{"formula": "amorphous In-Ga-Zn oxide (In:Ga:Zn = 3:2:1)", "case": "In atom (bonded to 6 O; 2.76 Å from the defect) at an O vacancy (charge +2; the missing O was bonded to 1 In, 2 Ga and 1 Zn; nearest metals Zn at 2.4 Å, Ga at 2.5 Å, In at 2.8 Å, Ga at 2.9 Å and Ga at 3.5 Å)", "xc": "HSE06 on r2SCAN geometries", "remark": "such values missed their lab check, which had only other elements; a learned potential made the glass", "indium-115 quadrupolar coupling C_Q [MHz]": 282}
{"formula": "amorphous InGaZnO_x (In/Ga/Zn molar ratio 2/3/1)", "case": "Ga atom (neighbours O at 1.80, 1.81 and 1.93 Å; H at 1.65 Å; nearest metal Ga at 3.01 Å; 1.65 Å from the defect) at an O vacancy holding one H (charge +1; as H on metal; the missing O was bonded to 1 In, 2 Ga and 1 Zn; nearest metals Ga at 1.8 Å, Zn at 2.2 Å, In at 2.4 Å, Ga at 3.1 Å and Zn at 3.5 Å)", "xc": "DFT-r2SCAN", "remark": "not checked against measurements; a learned potential made the glass; includes a lasting rearrangement of the glass; without the cell's charged background, about 0.2 eV higher per unit of positive charge; with the core hole its sign may differ", "initial-state gallium 1s core-electron binding energy minus its mean value in the film without defects [eV]": 0.29, "initial-state chemical shift of the Ga 1s XPS binding energy from the same atom's defect-free value [eV]": 0.28}
{"formula": "isolated Al adatom on Cu(111) under 3% biaxial compressive strain", "xc": "transition-state theory on RPBE with r2SCAN+rVV10's prefactor", "remark": "not checked against measurements; only a scale, as the barrier is under 3 kT", "rate constant k_hop(25 °C) per path, easiest direction [s⁻¹]": 5.2e+11, "rate constant k_hop(100 °C) per path, easiest direction [s⁻¹]": 7.2e+11, "rate constant k_hop(250 °C) per path, easiest direction [s⁻¹]": 1e+12, "rate constant k_hop(400 °C) per path, easiest direction [s⁻¹]": 1.2e+12}
{"formula": "(CH3)3CNH2 adsorbed at Rh(111) with 2.5 nm⁻² of pre-adsorbed Me-amd", "case": "1.57 nm² cell, Me-amd: N,N'-dimethylacetamidinate", "xc": "optB88-vdW//rev-vdW-DF2", "remark": "the same calculation in rev-vdW-DF2 missed its lab check on clean surfaces; the clean surface's cell may differ in width", "change in adsorption energy relative to the clean surface (positive = weaker binding) [eV]": 0.27}
{"formula": "amorphous InGaZnO4 of low density (5.24 g/cm³)", "case": "Ga atom (bonded to 4 O; 3.40 Å from the defect) at an O vacancy with one H 2.5 Å away (charge -1; as H on metal; the missing O was bonded to 2 In and 2 Zn; the metals nearest to the vacant site are In at 1.7 Å, Zn at 1.8 Å, In at 2.1 Å, Zn at 2.3 Å and Ga at 3.4 Å)", "xc": "DFT-r2SCAN", "remark": "not checked against measurements; a learned potential made the glass; it may ionize in a larger cell; metals trap two of the electrons, and in HSE06 such forms are almost never as stable as charge +1; without the cell's charged background, about 0.2 eV higher per unit of positive charge; with the core hole its sign may differ", "initial-state gallium 1s core-electron binding energy minus its mean value in the film without defects [eV]": 0.03, "initial-state chemical shift of the Ga 1s XPS binding energy from the same atom's defect-free value [eV]": -0.14}
{"formula": "trinickel silicide", "sg": "Pm-3m", "case": "beryllium diffusion by exchange with a vacancy, on the Ni sublattice, in a pair with one Ni vacancy", "xc": "RPBE on r2SCAN geometries", "remark": "not checked against measurements; an upper bound; activation energies built on it missed their lab check", "activation energy for migration in three dimensions [eV]": 0.89, "E_saddle,max (solute hops) − E_min (solute–vacancy pair) [eV]": 0.82}
{"formula": "4H-silicon carbide", "case": "carbon-carbon pair (C_Si–C_i), polytype: 4H, site: Si (k), charge: +1, electron spin: 1/2, symmetry: ~Cs", "xc": "PBEsol on HSE06 geometries", "integrated spin density summed over all C sites [electrons]": 0.77, "integrated spin density summed over all Si sites [electrons]": 0.23}
{"formula": "β-Si3N4(0001) with respective NH2 and NH surface densities of 6.0 and 6.0 nm⁻²", "case": "reaction N-H* + N-Zr(C5H5)(NMe2)2* → (N)2Zr(C5H5)(NMe2)* + HNMe2 (later ligand exchange; following N-H* + ZrCp(NMe2)3 → N-Zr(C5H5)(NMe2)2* + HNMe2; the grafted Zr is bonded to one NH of the surface), in-plane supercell area of 1.50 nm²", "xc": "r2SCAN+rVV10", "remark": "may be largely strain", "d(Zr–N) of the new bond in the product [Å]": 2.15}
{"formula": "scission of a ring bond in cyclo[CCHCH(O)CHCH]*, yielding CHCCHCHCHO*, on Pt(111)", "xc": "optB88-vdW//rev-vdW-DF2", "remark": "not checked against measurements", "surface reaction energy ΔE, each adsorbate in its own cell [eV]": -0.55}
{"formula": "titanium trialuminide", "sg": "I4/mmm", "case": "potassium diffusion by exchange with a vacancy, on the Al sublattice, in a pair with one Al vacancy", "xc": "PBEsol on r2SCAN geometries", "remark": "not checked against measurements", "Eb(solute–vacancy), with Eb > 0 for attraction [eV]": 0.90}
{"formula": "bare, unpassivated NiSi(010) (space group No. 62, Pnma setting, b shortest)", "case": "Ni atom (bonded to 4 C, and to Si and 2 Ni of the surface) of intact adsorbed Ni(CO)4, at a coverage of 0.89/nm²", "xc": "r2SCAN ΔSCF on r2SCAN+rVV10 geometries", "remark": "not checked against measurements; the thin slab distorts; the surface is metastable, as it has a lower form; partly dissociated, with a bond stretched by over 18%; at best metastable, as a reacted form is lower; less sure for a transition metal in a compound", "EB(Ni 2p3/2) + Φ(adsorbate-free surface) − EB(Ni 2p3/2 of Ni bonded to 4 C in gas-phase Ni(CO)4) [eV]": -3.04, "initial-state Ni 2p3/2 binding energy shift (vs. Ni bound to 4 C in gaseous Ni(CO)4, work function of the adsorbate-free surface added) [eV]": -0.56, "final-state (FS) term of the Ni 2p3/2 CLS (ref. Ni bound to 4 C in Ni(CO)4 gas, adsorbate-free surface WF added) [eV]": -2.48}
{"formula": "tantalum", "sg": "P4_2/mnm", "case": "substitutional nickel atom (Ni_Ta), most stable of the symmetry-inequivalent sites", "xc": "DFT-r2SCAN", "remark": "not checked against measurements", "E_sol(Ni) vs. bulk Ni [eV]": -0.30}
{"formula": "tungsten", "sg": "Im-3m", "case": "substitutional Ar on the W site at the 1/2⟨111⟩ 71° mixed dislocation, slip vector 1/2⟨111⟩ on (110), line sense along ⟨111⟩, one defect per 8.2 Å of dislocation length", "xc": "r2SCAN on PBEsol geometries", "remark": "this method missed its lab check", "defect–dislocation binding energy, positive for attraction [eV]": 2.77}
{"formula": "non-crystalline In-Zn oxide of metal composition In:Zn = 1:3", "case": "O atom (bonded to 1 In and 3 Zn; 2.93 Å from the defect) at interstitial H (charge +1; as a hydroxyl; nearest metals Zn at 2.4 Å, Zn at 2.5 Å, In at 2.6 Å, In at 2.7 Å and In at 2.7 Å)", "xc": "DFT-r2SCAN", "remark": "such values missed their lab check; a learned potential made the glass", "nuclear quadrupole coupling constant C_Q of ¹⁷O [MHz]": 3.33, "EFG tensor asymmetry": 0.66}
{"formula": "silver diffusion along the CSL heterointerface of Cu(111) and Ru(0001)", "case": "13:12 coincidence cell, rotation angle 16.1°, Ru strained by -2.7% and -2.7%", "xc": "DFT-PBEsol", "remark": "the same calculation in r2SCAN missed its lab check; an idealized interface", "Ag–V pair migration energy along [-101] (Cu sites) [eV]": 0.86, "Ag–V pair migration energy along [1-21] (Cu sites) [eV]": 0.86}
{"formula": "supported Ta5 cluster on low-cristobalite SiO2(101) covered with OSiMe3 at 2.4 groups/nm² and OH at 2.4 groups/nm²", "case": "most stable structure located, not reacted with the substrate", "xc": "r2SCAN+rVV10", "remark": "this method missed its lab check; may include a change of the surface itself; an atom lies within the surface; rests on an intact structure that is metastable against reacting with the surface", "energy per atom relative to the bulk metal [eV]": 3.38, "average energy per atom needed to remove all atoms of the cluster from the surface to vacuum as free atoms [eV]": 4.92, "dissociation energy into adsorbed 3-atom and 2-atom clusters [eV]": 6.44}
{"formula": "tetragonal STO", "sg": "I4/mcm", "case": "manganese on the titanium site (Mn_Ti), charge -1, spin 2, about C1 symmetry, nucleus: O with 1 Ti at 1.93 Å, 1 Mn at 1.95 Å and 4 Sr at 2.62 to 2.87 Å, 1.95 Å from the atom with the most spin", "xc": "DD-PBE0 on HSE06 geometries", "remark": "some of the distortion may be the host's own", "isotropic part of the ¹⁷O hyperfine tensor [MHz]": -2.81, "uniaxial hyperfine constant b of the oxygen-17 nucleus (A∥ = a + 2b) [MHz]": 0.94, "eQV_zz/h at the ¹⁷O nucleus [MHz]": -2.82, "local spin population from Voronoi analysis [electrons]": 0.030}
{"formula": "otherwise adsorbate-free GaAs(110) surface", "case": "reaction C2H5* → C2H5(g) (desorption of a radical) at a surface Ga atom, nothing adsorbed on one neighboring As, simulation cell of 1.35 nm²", "xc": "HSE06-D3(BJ)//r2SCAN+rVV10", "remark": "not checked against measurements", "calculated desorption energy [eV]": 1.26}
{"formula": "(41-54) twin grain boundary in WC-structured TaN", "xc": "LAK + Landauer transport", "remark": "the same calculation in r2SCAN missed its lab check on pure metals' clean boundaries; a lower structure may exist; sensitive to the cell, as the crystal has few channels", "area-normalized resistance [fΩ m²]": 73.7, "average reflection probability R [%]": 65.3, "G/A (Landauer) [×10¹⁵ S/m²]": 0.008863}
{"formula": "the gas-phase abstraction Sc(N(CH3)2)3 + OH → Sc(CH3NCH2)(N(CH3)2)2 + H2O", "xc": "PW6B95-D3(BJ)//ωB97X-D3(BJ)", "remark": "the same calculation in ωB97M-V missed its lab check on transition metals' reaction enthalpies", "molar reaction enthalpy ΔrH at T = 298 K [kJ/mol]": -155.2}
{"formula": "BH3 adsorbed on Ir(111) precovered with 1.9 hfac per nm²", "case": "1.61 nm² cell, hfac: hexafluoroacetylacetonate", "xc": "rev-vdW-DF2", "remark": "this method missed its lab check on clean surfaces; the clean surface's cell may differ in width", "change in adsorption energy relative to the clean surface (positive = weaker binding) [eV]": 0.07}
{"formula": "CH3 on N(CH3)2-precovered Mo(110) (4.5 N(CH3)2/nm²)", "case": "in-plane cell area 1.12 nm²", "xc": "rev-vdW-DF2", "remark": "this method missed its lab check on clean surfaces; the layer rearranges into a higher form than its reference, and a lower one may exist", "adsorption energy E_ads (negative = bound) [eV]": -2.16, "change in adsorption energy relative to the clean surface (positive = weaker binding) [eV]": 0.52}
{"formula": "SiHCl3* scission to SiHCl2* + Cl* on Si-terminated IrSi (011) (axis convention b < a < c) precovered by 5.1 F nm⁻²", "case": "in-plane cell area 1.57 nm²", "xc": "rev-vdW-DF2", "remark": "not checked against measurements", "surface reaction energy ΔE, each adsorbate in its own cell [eV]": -0.63}
{"formula": "adsorbate-free GaN(10-10)", "case": "ordered monolayer of the alcohol C10H5F17O (R-OH → RO* + H*, R = 1H,1H,2H,2H-perfluorodecyl, H* on a surface anion), 2.43 molecules/nm², 2 per cell", "xc": "rev-vdW-DF2", "tail gauche bond count [per cell]": 1, "average number of bonds formed with the substrate [per molecule]": 1, "mean O_ads–Ga_surf bond length [Å]": 1.84}
{"formula": "zirconium–oxygen bond rupture by H2O2 in water, with the oxygen–oxygen bond preserved, for the Zr(OSiH3)2(OH)–OSiH3 cluster representing zirconium silicate", "case": "1 M etchant, 3 more waters treated explicitly, bond from the metal to the incoming group forms first", "xc": "LC-ωPBE-D3(BJ)/SMD//B3LYP-D4", "remark": "this method missed its lab check; includes the metal's uptake of water; the metal may hold too few waters; forms with a further bridge, which can be much lower, were left out", "ΔG of INT3 vs. separated reactants (bond intact, new ligand other than H2O on the metal, 25 °C) [kJ/mol]": -13.3, "TS4 Gibbs energy ΔG referenced to the separate reactants at 25 °C (Zr–O bond rupture) [kJ/mol]": 13.3, "relative free energy of the product complex (PC) at 25 °C, with the sum of the isolated reactants set to zero [kJ/mol]": -7.1}
{"formula": "MgAl2O4 spinel", "sg": "Fd-3m", "case": "P on Mg's site", "xc": "G0W0 from r2SCAN + r2SCAN relaxation energies", "remark": "an unsure finite-size correction; the host's gap may be too narrow; not converged with the cell's size; not checked against measurements", "(3+/+) thermodynamic transition level above the valence band edge [eV]": 5.22}
{"formula": "O at an interstitial site near the interface between (11-20)-oriented 4H-SiC and its SiO2 overlayer", "case": "1.7 Å into the 4H-SiC from interface 2, bonded to 3 Si at charge +2, bonded to 1 C + 1 Si at charge -2", "xc": "DFT-HSE06", "remark": "one site in one model; one charge is only metastable; includes a wider rearrangement of the stack; this method missed its lab check", "defect level (0/-1) above EV of 4H-SiC [eV]": 3.18, "EC − ε(0/-1) of 4H-SiC [eV]": -0.04, "thermodynamic transition level ε(0/-1) relative to the valence band maximum of amorphous SiO2 [eV]": 5.29, "separation between the amorphous SiO2 conduction-band edge and the 0/-1 trap level, EC − Et [eV]": 2.18}
{"formula": "adsorbate-free RuO2(110)", "case": "ordered monolayer of the phosphonic acid C8H19O3P (R-PO(OH)2 → RPO3H* + H*, R = octyl, H* on a surface anion), 3.4 molecules/nm², 2 per cell", "xc": "optB88-vdW on rev-vdW-DF2 geometries", "remark": "this kind of calculation missed its lab check; r2SCAN+rVV10's magnetism here may be an artefact; such changes were mostly too negative; noisy by about 0.05 eV; without spin, though the layer may be magnetic", "ΔΦ [eV]": -0.32}
{"formula": "α-In2Se3-type monolayer of GaInSe2Te with Se-Ga-Te-In-Se stacking from the bottom", "case": "whole-cell coherent switching with frozen lattice, polar form: 4-fold metal down", "xc": "r2SCAN+rVV10", "remark": "not checked against measurements; rough, as the gap is nearly or fully closed; the gap closes away from the polar form, so it's sensitive to the k-mesh", "Eb (polar → reversed) [meV per 5-atom cell]": 293.02, "energy barrier for back-switching from the reversed polarization [meV per 5-atom cell]": 3.64}
{"formula": "non-crystalline In-Zn oxide of metal composition In:Zn = 1:2", "case": "O atom (bonded to 1 In and 3 Zn; 2.91 Å from the defect) at interstitial H (charge -1; as H on metal; nearest metals Zn at 1.8 Å, In at 1.9 Å, In at 2.3 Å, Zn at 2.8 Å and Zn at 3.2 Å)", "xc": "HSE06 on r2SCAN geometries", "remark": "such values missed their lab check; a learned potential made the glass; usually not the lowest form at this charge; includes a lasting rearrangement of the glass", "nuclear quadrupole coupling constant C_Q of ¹⁷O [MHz]": -1.46}
{"formula": "homogeneous gas reaction in which WO2Cl2 and SiF4 swap ligands to yield WO2ClF and SiClF3", "xc": "PW6B95-D3(BJ)//ωB97X-D3(BJ)", "remark": "not checked against measurements", "298 K activation enthalpy for the singlet channel measured from the separated-reactant asymptote [kJ/mol]": 98.5}
{"formula": "amorphous InGaZnO_x (In/Ga/Zn molar ratio 2/1/3)", "case": "In atom (bonded to 5 O at 2.08 to 2.25 Å), undefected host, quenched structure no. 3", "xc": "DFT-r2SCAN", "remark": "such values missed their lab check, which had only other elements; a learned potential made the glass", "indium-115 quadrupolar coupling C_Q [MHz]": 102, "EFG tensor asymmetry": 0.67}